Calculated properties

At the PBEsol level, tetragonal Co1 Fe1 Pd2 (100) in I4/mmm, no. 139 (7.5 Å slab) shows a WF of 4.76 eV. At the HSE06 level, the neutral P self-interstitial in orthorhombic Al5 In1 P6 in C222, no. 21 (periodic cell with 24 atoms) shows a calculated largest gap near EF of 0.489 eV and a calculated HOMO-LUMO gap of 0.000 eV.